[transition-state theory on rev-vdW-DF2//r2SCAN+rVV10] amorphous SiO2 with 4.1×10¹⁴ OH/cm², reaction O-[C8H11O2Si]* + MoO2Cl2 → O-MoOCl2(O[C8H11O2Si])* at a full inhibitor layer of trimethoxy(phenyl)silane (bound by SiPh(OMe)3 + H* → SiC8H11O2* + CH4O; 2.1 per nm²), 1.45 nm² supercell, gas pressure 10 Pa (remark: not checked against measurements; one patch of a glass that a learned potential made; the product can fall back, so it assumes a further step that takes 1 s; the slab has a lower form; with estimated vibrations): log10(r_net / s⁻¹) per site at 250 °C, competing reactions neglected = -9.6, log10(r_net / s⁻¹) per site at 400 °C, competing reactions neglected = -10.2, log10(r_net / s⁻¹) per site at 550 °C, competing reactions neglected = -10.9